DFT results

crystal; space group; case; theory; remark; result
the aqueous cleavage of the Si-Si bond of Si(SiH3)F2-SiH3 (a cluster model of silicon) by water (helped by NH3); -; 3 further explicit waters, etchant at 1 mol/L, an alternative to the lowest path found, associative path; LC-ωPBE-D3(BJ)/SMD//B3LYP-D4; this method missed its lab check; Gibbs energy barrier at 25 °C (largest rise from the reactants or any minimum reached first) 65.0 kJ/mol
gas-phase dissociative ionization e⁻ + CH2C≡CH → C2H + CH2⁺ + 2 e⁻; -; parent molecule: propargyl radical; CCSD(T)//ωB97X-D3(BJ); not checked against measurements; thermochemical threshold energy at 0 K 16.53 eV
3C-SiC (F-43m) with Bi on 0.926% of the C sites (4.5×10²⁰ cm⁻³); -; periodic array of neutral dopants, at the undoped r2SCAN lattice, no spin-orbit coupling; TASK on r2SCAN geometries; not checked against measurements; Fermi level above the conduction band edge (undoped host with as many electrons in jellium) 0.325 eV
amorphous HfO2 with 6.7 OH/nm²; -; "reaction O-H* + MoO2Cl2 → O-MoO2Cl* + HCl at a full inhibitor layer of trimethoxy(propyl)silane (bound by Si(nPr)(OMe)3 + H* → SiC5H13O2* + CH4O; 2.5 per nm²), less one molecule per cell,, in-plane cell area 1.19 nm²"; r2SCAN+rVV10; "not checked against measurements; one patch of a glass that a learned potential made; the separated products may be too high"; reaction energy (from the separated reactants to the separated products) -0.62 eV
P substitutional for Mo at the C11b MoSi2 (211) twin boundary; -; preferred segregation site, areal solute density 1/0.85 nm⁻²; DFT (r2SCAN); -; "shortest P-Si distance from the solute 2.25 Å; shortest P-Mo distance from the solute 2.77 Å; Bader charge of the P solute -1.18 e; Voronoi volume of the P solute 15.4 Å³"
H at an interstitial site in amorphous In-Ga oxide (In:Ga = 1:5 at. ratio); -; site-averaged, EF at the CBM, relative to ½H2; DFT (r2SCAN); "a learned potential made the glass; not checked against measurements"; "formation energy (charge +1) -0.39 eV; formation energy (charge -1, counting only the hydride at -1) 0.99 eV"
an adlayer of (CH3)3CN on Si-terminated TaSi2(10-12); -; 1.53 nm² cell; rev-vdW-DF2; -; "work function (2.6 per nm²) 3.58 eV; mean Bader charge per adsorbate (2.6 per nm²) -1.39 e; work function (3.3 per nm²) 3.59 eV; mean Bader charge per adsorbate (3.3 per nm²) -1.28 e; work function (3.9 per nm²) 3.42 eV; mean Bader charge per adsorbate (3.9 per nm²) -1.33 e"
amorphous In-Ga oxide (In:Ga = 1:2); -; "Ga atom (bonded to 6 O; 2.55 Å from the defect) at interstitial H (charge -1; as a hydroxyl; nearest metals Ga at 2.3 Å, Ga at 2.5 Å, In at 2.7 Å, Ga at 2.9 Å and In at 3.1 Å)"; LAK on r2SCAN geometries; "such values missed their lab check; a learned potential made the glass; metals trap two of the electrons, and in HSE06 such forms are almost never as stable as charge +1"; quadrupole coupling C_Q of ⁷¹Ga 27.5 MHz
Nb3B3C; Cmcm, orthorhombic; r2SCAN-optimized geometry with lattice parameters c < a < b; LAK; -; ballistic conductance per area (across the (111) plane) 0.507 ×10¹⁵ S/m²
gas-phase reaction BiH2(NiPr2) → BiH3 + iPrN=CMe2; -; -; r2SCAN-D4//PBE0-D3(BJ); not checked against measurements; activation enthalpy at 298 K (one step) 210.5 kJ/mol
solid YF3; Pnma; etch reaction YF3(s) + TMEDA(g) → YF3(TMEDA)(g) (TMEDA = tetramethylethylenediamine); rev-vdW-DF2//r2SCAN+rVV10; only r2SCAN+rVV10 has a lab check's verdict; overall reaction energy per atom removed 1.98 eV
aqueous conversion of [YF2(OH)(H2O)4] (capped octahedral, singlet) to [YF2(OH)(H2O)3] (octahedral, singlet); -; atom balance closed with H2O(liq); ωB97M-V/SMD//B3LYP-D4 with no outer waters; not checked against measurements; standard Gibbs energy change at 25 °C -10.9 kJ/mol
diamond-cubic Ge; Fd-3m, cubic; pair made of a substitutional Si impurity and an interstitial F atom, using measured cell parameters, net charge +1; DFT (r2SCAN); -; "Bader charge of Ge (mean over 2 atoms 2.6 Å from the defect's centre) -0.09 e; Bader charge of Ge (one atom 2.7 Å from the defect's centre) -0.10 e; Bader charge of Ge (one atom 2.8 Å from the defect's centre) 0.34 e; Bader charge of Ge (mean over 3 atoms 3.9 Å from the defect's centre) -0.01 e; Bader charge of Ge (mean over 4 atoms 4.0 Å from the defect's centre) 0.01 e; Bader charge of Ge (mean over 3 atoms 4.4 Å from the defect's centre) 0.00 e"
gaseous Ru(OH)2F4; -; -; ωB97M-V//ωB97X-D3(BJ); spin-contaminated; ground-state spin multiplicity 3
gas-phase reaction AsMe2(tBu) → AsMe2 + tBu; -; -; r2SCAN-D4//PBE0-D3(BJ); -; bond dissociation enthalpy at 298 K 210.3 kJ/mol
gaseous MoHF4; -; name: tetrafluorohydridomolybdenum; ωB97X-D3(BJ); -; "zero-point energy 0.454 eV; lowest harmonic wavenumber 132 cm-1; highest harmonic wavenumber 2119 cm-1"
zinc-blende GaSb; -; Sn substitutional on Ga, defect charge of +1; DFT-PBEsol; the host's gap nearly or wholly closes in this functional; stretching force constant between Sn and Sb (the 4 nearest Sb) 5.6 eV/Å²
CH3CH2CH2C* dissociation to CH3CH2CHC* + H* over Si-terminated TiSi(210) (lattice constants b < c < a); -; -; RPBE//rev-vdW-DF2; not checked against measurements; reaction energy (each species adsorbed separately) 0.46 eV
the gas-phase reaction InMe2(iPr) → InMe2 + iPr; -; -; CCSD(T)//PBE0-D3(BJ); not checked against measurements; bond dissociation enthalpy at 298 K 230.1 kJ/mol
step in which adsorbed RuCl(CO)3 and adsorbed AlH3Cl react to give adsorbed RuHCl(CO)3 and adsorbed AlH2Cl on Al-terminated RuAl(100); -; -; r2SCAN+rVV10//rev-vdW-DF2; this method puts whole depositions too far uphill; reaction energy (each species adsorbed separately) 0.69 eV
AlCl3 adsorbed on α-cristobalite SiO2(101) with 4.9 NH2 per nm²; -; coverage 0.61 per nm², intact; ωB97M-V//r2SCAN+rVV10; "not checked against measurements; the surface is metastable, as it has a lower form"; adsorption energy (against half a free Al2Cl6 molecule) -1.62 eV
elementary step CHOH* → CH* + OH* on IrAl(110) with mixed Al/Ir termination; -; -; r2SCAN+rVV10//rev-vdW-DF2; the same calculation in rev-vdW-DF2 missed its lab check; activation barrier from the adsorbed reactant 0.51 eV
hexagonal La2O3; -; diffusion of La-site Zn via La vacancies, path: the lowest for long-range travel within one plane, charge -4; DFT (r2SCAN); "the pair may not be bound; not checked against measurements"; migration barrier 1.39 eV
4H-SiC; P63mc; S on C's site, 4H polytype, charge 0, on the C site with 4 Si at 1.88 to 1.90 Å; DFT (r2SCAN); "such values missed their lab check; the frozen core may make Si's shifts 10 to 20% too large"; "initial-state Si 2p binding-energy shift from the perfect crystal (mean over 3 atoms 2.2 Å from the defect's centre) 0.62 eV; initial-state Si 2p binding-energy shift from the perfect crystal (one atom 2.5 Å from the defect's centre) -0.60 eV"
amorphous In-Ga-Zn oxide (In:Ga:Zn = 1:3:2); -; "O atom (bonded to 2 In, 1 Ga and 1 Zn; 3.29 Å from the defect) at an O vacancy holding one H (charge -1; as H on metal; the missing O was bonded to 2 In, 1 Ga and 1 Zn; nearest metals Ga at 1.8 Å, In at 1.9 Å, Zn at 2.6 Å, In at 3.0 Å and Ga at 3.6 Å)"; DFT (r2SCAN); "such values missed their lab check; a learned potential made the glass; it may ionize in a larger cell; metals trap two of the electrons, and in HSE06 such forms are almost never as stable as charge +1"; "quadrupole coupling C_Q of ¹⁷O -3.14 MHz; field-gradient asymmetry η 0.48"
the aqueous cleavage of the Ge-O bond of GeH2(SiH3)-OH (a cluster model of SiGe) by F⁻; -; 3 further explicit waters, etchant at 1 mol/L, an alternative to the lowest path found, associative path; LC-ωPBE-D3(BJ)/SMD//B3LYP-D4; "this method missed its lab check; rough, as a constrained structure stands in for a saddle"; Gibbs energy barrier at 25 °C (largest rise from the reactants or any minimum reached first) 91.2 kJ/mol
the reaction CH3C(O)CHO* → CH3C(CH)O* + O* on Cu(111); -; -; RPBE//rev-vdW-DF2; not checked against measurements; reaction energy (each species adsorbed separately) 0.25 eV
clean TiN(100); -; "reaction Hacac → C5H7O2* + H* (by C-H scission, with the H going to the surface's N; Hacac = acetylacetone (enol)), in-plane cell area 1.16 nm²"; optB88-vdW//r2SCAN+rVV10; not checked against measurements; reaction energy (from the separated reactants to the adsorbed products) -1.06 eV
[Mo(OH)4(H2O)2]⁰(aq); -; distorted octahedral, triplet; ωB97M-V/SMD//B3LYP-D4 with no outer waters; -; "HOMO energy -8.142 eV; LUMO energy (may be a diffuse state) 0.595 eV; continuum solvation energy -195.0 kJ/mol; dipole moment 12.81 D"
low-density a-InGaZnO4 (ρ = 5.24 g/cm³); -; "Ga atom (bonded to 5 O; to 4 O without the defect; 2.96 Å from the defect) at interstitial H (charge -1; as a hydroxyl; nearest metals Zn at 2.7 Å, In at 2.7 Å, Ga at 3.0 Å, Ga at 3.1 Å and In at 3.2 Å)"; DFT (r2SCAN); "not checked against measurements; a learned potential made the glass; metals trap two of the electrons, and in HSE06 such forms are almost never as stable as charge +1; includes a lasting rearrangement of the glass; without the cell's charged background, about 0.2 eV higher per unit of positive charge; with the core hole its sign may differ"; "initial-state Ga 1s binding-energy shift (relative to its element's mean in the defect-free film) -0.09 eV; initial-state Ga 1s binding-energy shift (relative to the same atom without the defect) 0.07 eV"
Ta(CH3O)2N(ads) → Ta(CH3O)N(ads) + CH3O(ads) on ε-TaN(10-11) (N termination); -; -; optB88-vdW//rev-vdW-DF2; "the same calculation in rev-vdW-DF2 missed its lab check; an earlier saddle may be higher"; activation barrier from the adsorbed reactant 0.96 eV
a regular Zn-O bond near the interface of amorphous Al2O3 on amorphous In3GaZn2O8; -; 0.6 Å into the amorphous In3GaZn2O8 from interface 2, total charge 0, reaction: Zn-O + H2 → Zn-H + H-O; HISS; "one path at one site in one model; may include a change elsewhere in the stack; not checked against measurements"; reverse barrier 1.17 eV